At the r2SCAN+rVV10 level, a Ru atom (in C5H5Ru; bonded to 5 C, and to 4 Al of the surface) of the adsorbed product of the step RuCp2 → Ru(C5H5)* + C5H5* on clean Al(111) surface (coverage 0.91 per nm²) (remark: the product may have lower forms) shows a smallest bonded Ru–C distance of 2.24 angstrom, a maximum Ru–C bond length of 2.27 angstrom, a shortest Ru–Al bond length to the surface of 2.36 angstrom, a longest Ru–Al bond length to the surface of 2.66 angstrom and a perpendicular height above the outermost heavy atom of the adsorbate-free substrate of 1.5 angstrom.

According to r2SCAN+rVV10, a Ru atom (in a molecule with no bond to the surface; bonded to 7 C) of intact adsorbed tricarbonyl(2,3-dimethylbutadiene)ruthenium on hydroxylated alpha-phase Al₂O₃ (0001) with 15.3 × 10¹⁴ bridging OH groups per cm² (coverage 0.73 per nm²) has a smallest bonded Ru–C distance of 1.91 angstrom, a maximum Ru–C bond length of 2.22 angstrom and a perpendicular height above the outermost heavy atom of the adsorbate-free substrate of 4.8 angstrom.